Simulation summary

compound; space group; system; measured; functional; result
NbWC2; #25; superlattice with 1/1 periodicity; -; WC; density of states within about 0.4 eV of the Fermi level 0.582 states/eV per atom
Ca2Cu2BiSb; #115; superlattice with 2/2 periodicity; -; LDA; density of states within about 0.4 eV of the Fermi level 0.072 states/eV per atom
HfTiRhAu3; #99; superlattice with 2/2 periodicity; -; r²SCAN; density of states within about 0.4 eV of the Fermi level 0.521 states/eV per atom
Cd2HfAlPd4; #123; superlattice with 1/1 periodicity; -; rSCAN; density of states within about 0.4 eV of the Fermi level 0.434 states/eV per atom
hcp In; -; -; -; vdW-DF3-opt1; density of states within about 0.4 eV of the Fermi level 0.472 states/eV per atom
LuScNi2Al4; C2/m; 2 + 2 superlattice; -; r²SCAN; density of states within about 0.4 eV of the Fermi level 0.401 states/eV per atom
Nb2C; #164; -; -; LDA; density of states within about 0.4 eV of the Fermi level 0.534 states/eV per atom
W2B; Pbcn; -; -; OFR2; density of states within about 0.4 eV of the Fermi level 0.414 states/eV per atom
PrFeGe3; #107; -; -; r²SCAN; "density of states within about 0.4 eV of the Fermi level 0.743 states/eV per atom; spin polarisation near the Fermi level 23.67 %; largest spin moment on one atom 1.852 μB"
USbSe; P4/nmm; -; ordered moment 1.5 μB (ZrSiS type, for U); LDA+SOC; "density of states within about 0.4 eV of the Fermi level 1.883 states/eV per atom; largest spin moment on one atom 1.638 μB; largest orbital moment on one atom, in size 2.046 μB"
Sc2ZnS; #63; -; -; vdW-DF3-opt1; density of states within about 0.4 eV of the Fermi level 0.647 states/eV per atom
Sc3Ru2Fe; P4/mmm; -; -; r²SCAN; "density of states within about 0.4 eV of the Fermi level 0.755 states/eV per atom; spin polarisation near the Fermi level -43.65 %; largest spin moment on one atom 2.466 μB"